First-principles data

Pt$_5$Mg$_2$AsP in P4mm, #99 | DFT-r2SCAN (remark: doubtful: the cell and its end members may not have kept one structure) | E$_{mix}$ (ref. Mg$_2$Pt$_5$P$_2$ and Mg$_2$Pt$_5$As$_2$, both P4/mmm) 3.66 meV/atom